{"formula": "SrPdGa₄", "sg": "Cmcm", "xc": "r²SCAN", "resistivity–mean free path product along the worst axis [×10⁻¹⁶ Ω m²]": 23.3}
{"formula": "FeGaF6", "sg": "R-3", "xc": "r²SCAN+U", "mean combined spin moment of each Fe atom and the polarization it induces [Bohr magnetons]": 5}